DFT results

Formula & Space group & System & Method & Result \\
\hline
costibite CoSbS & Pmn21 & - & DFT (PBEsol) & d_max from Sb to its first coordination shell 2.549 Å \\
orthorhombic In₃PSb₂ & Imm2 & ε_[100] = +1.5%, uniaxial & DFT (PBEsol) & d_max from Sb to its first coordination shell 2.826 Å; average transverse strain -0.424 % \\
monoclinic Bi₂Sb₄Se₂Te₇ & C2/m & ε_[010] = +0.8%, uniaxial & PBE+D3(BJ) & d_max from Sb to its first coordination shell 3.101 Å; average transverse strain -0.270 % \\
orthorhombic In₃AlN₂Sb₂ & Pmm2 & - & DFT (PBEsol) & d_max from Sb to its first coordination shell 3.298 Å \\